{"formula": "a-In–Ga–Zn–O with cation ratio In:Ga:Zn = 5:1:6", "case": "Zn atom (bonded to 5 O; to 4 O without the defect; 3.63 Å from the defect) at an O vacancy holding one H (charge -1; as H on metal; the missing O was bonded to 2 In and 2 Zn; nearest metals In at 1.6 Å, In at 1.9 Å, In at 2.5 Å, Zn at 2.5 Å and Zn at 2.8 Å)", "xc": "r2SCAN", "remark": "such values missed their lab check; a learned potential made the glass; it may ionize in a larger cell; metals trap two of the electrons, and in HSE06 such forms are almost never as stable as charge +1; includes a lasting rearrangement of the glass; the sign means little, as η is near 1", "quadrupole coupling C_Q of ⁶⁷Zn [MHz]": -13.1, "field-gradient asymmetry η": 0.97}
{"formula": "amorphous SiO2 with 4.1 OH per nm²", "case": "reaction [CH3O3S]* + Ru(EtCp)2 → EtCp* + [CH3O3S]Ru(EtCp) (Ru(EtCp)2 = bis(ethylcyclopentadienyl)ruthenium) at a full inhibitor layer of methanesulfonic acid (bound by MeSO3H + OH* → CH3SO3* + H2O; 3.4 per nm²), 1.45 nm² cell, gas at 10 Pa", "xc": "transition-state theory on optB88-vdW//r²SCAN+rVV10", "remark": "not checked against measurements; from a constrained structure, not a true saddle; one patch of a glass that a learned potential made; the constraint may raise the top; the slab has a lower form; with estimated vibrations", "log10 of the rate constant of the reaction from the adsorbed state in s⁻¹ (250 °C)": -22.3}